Q: What does r2SCAN+U give for Ni₈CrGe₇Te₈O₄₈ (space group C2)?
A: The shear modulus is 80 GPa and the Young's modulus is 205 GPa.